| crystal | system | functional | remark | contact hyperfine parameter for O-17 [MHz] | principal value of A(¹⁷O) with the smallest magnitude [MHz] | ¹⁷O hyperfine tensor eigenvalue of second-largest magnitude [MHz] | ¹⁷O hyperfine coupling A_zz (largest-magnitude principal value) [MHz] |
|---|---|---|---|---|---|---|---|
| amorphous In-Zn oxide (In:Zn = 2:1) | O atom (neighbours Zn at 2.09 Å (which has 4 O), In at 2.10 Å (3 O), In at 2.17 Å (6 O), In at 2.27 Å (6 O); 3.16 Å from the defect) at an O vacancy holding one H (charge 0; as H on metal; the missing O was bonded to 3 In; nearest metals In at 1.8 Å, In at 2.3 Å, In at 2.3 Å, Zn at 3.1 Å and In at 3.5 Å) | LAK on r2SCAN geometries | not checked against measurements; a learned potential made the glass; it may ionize in a larger cell; this form is never the stable one in HSE06 | -32.3 | -23.9 | -24.3 | -48.7 |
| amorphous In-Ga oxide (In:Ga = 1:5) | O atom (neighbours Ga at 1.86 Å (which has 5 O), In at 2.06 Å (6 O), In at 2.06 Å (3 O); 3.83 Å from the defect) at an O vacancy (charge +1; the missing O was bonded to 1 In and 2 Ga; nearest metals In at 2.1 Å, Ga at 2.2 Å, Ga at 2.4 Å, Ga at 2.8 Å and Ga at 2.8 Å) | r2SCAN meta-GGA | not checked against measurements; a learned potential made the glass; this form is never the stable one in HSE06 | -72.1 | -60.5 | -60.8 | -94.9 |
| amorphous InGaZnO4 (a-InGaZnO4) | O atom (neighbours Ga at 1.80 Å (which has 3 O), Ga at 1.86 Å (5 O), Zn at 2.00 Å (4 O); 3.19 Å from the defect) at an O vacancy holding one H (charge 0; as H on metal; the missing O was bonded to 2 Ga and 1 Zn; nearest metals Ga at 1.7 Å, Ga at 1.8 Å, Zn at 2.0 Å, Zn at 3.8 Å and In at 3.8 Å) | HSE06 on r2SCAN geometries | not checked against measurements; a learned potential made the glass; it may ionize in a larger cell; this form is never the stable one in HSE06 | -58.7 | -43.9 | -44.4 | -87.8 |
| amorphous Ga-Zn oxide (Ga:Zn = 1:5) | O atom (neighbours Ga at 1.86 Å (which has 3 O), Ga at 1.90 Å (4 O), Zn at 2.07 Å (5 O), Zn at 2.46 Å (5 O); 2.83 Å from the defect) at an O vacancy holding one H (charge 0; as H on metal; the missing O was bonded to 1 Ga and 2 Zn; nearest metals Zn at 1.6 Å, Ga at 1.9 Å, Zn at 1.9 Å, Zn at 3.1 Å and Zn at 3.5 Å) | HSE06 on r2SCAN geometries | not checked against measurements; a learned potential made the glass; it may ionize in a larger cell; this form is never the stable one in HSE06 | -66.1 | -53.3 | -53.5 | -91.4 |
| amorphous In-Ga-Zn oxide (In:Ga:Zn = 2:3:1) | O atom (neighbours Zn at 2.01 Å (which has 5 O), In at 2.15 Å (6 O), In at 2.22 Å (4 O), In at 2.28 Å (6 O); 3.53 Å from the defect) at an O vacancy holding one H (charge 0; as H on metal; the missing O was bonded to 1 In, 1 Ga and 1 Zn; nearest metals Ga at 1.9 Å, Zn at 2.0 Å, In at 2.1 Å, In at 3.2 Å and In at 3.2 Å) | LAK on r2SCAN geometries | not checked against measurements; a learned potential made the glass; it may ionize in a larger cell; this form is never the stable one in HSE06 | -103 | -92.0 | -92.0 | -123 |
| amorphous In-Ga-Zn oxide (In:Ga:Zn = 2:1:1) | O atom (neighbours Zn at 1.94 Å (which has 4 O), In at 2.06 Å (2 O), In at 2.10 Å (6 O); 3.34 Å from the defect) at an O vacancy holding one H (charge 0; as H on metal; the missing O was bonded to 1 In, 1 Ga and 1 Zn; nearest metals Ga at 1.7 Å, Zn at 1.9 Å, In at 2.5 Å, In at 3.7 Å and In at 3.9 Å) | HSE06 on r2SCAN geometries | not checked against measurements; a learned potential made the glass; it may ionize in a larger cell; this form is never the stable one in HSE06 | -60.1 | -47.8 | -48.6 | -84.0 |
| amorphous phase of In-Ga-Zn-O with 3:2:1 cation stoichiometry | O atom (neighbours Ga at 1.85 Å (which has 4 O), Ga at 1.90 Å (3 O), Zn at 1.91 Å (3 O); 2.63 Å from the defect) at an O vacancy with one H 3.4 Å away (charge 0; as H on metal; the missing O was bonded to 1 Ga and 3 Zn; the metals nearest to the vacant site are Zn at 1.7 Å, Ga at 1.8 Å, Zn at 2.0 Å, In at 3.2 Å and Ga at 3.5 Å) | r2SCAN meta-GGA | not checked against measurements; a learned potential made the glass; this form is never the stable one in HSE06 | -41.6 | -29.5 | -29.6 | -65.7 |
| amorphous phase of In-Ga-Zn-O with 2:1:2 cation stoichiometry | O atom (neighbours Zn at 1.95 Å (which has 5 O), In at 2.04 Å (5 O), In at 2.10 Å (4 O); 2.86 Å from the defect) at an O vacancy holding one H (charge 0; as H on metal; the missing O was bonded to 2 In and 1 Zn; nearest metals Zn at 1.8 Å, In at 2.2 Å, In at 2.3 Å, Zn at 2.9 Å and Ga at 3.5 Å) | LAK on r2SCAN geometries | not checked against measurements; a learned potential made the glass; it may ionize in a larger cell; this form is never the stable one in HSE06 | -68.7 | -54.6 | -55.2 | -96.2 |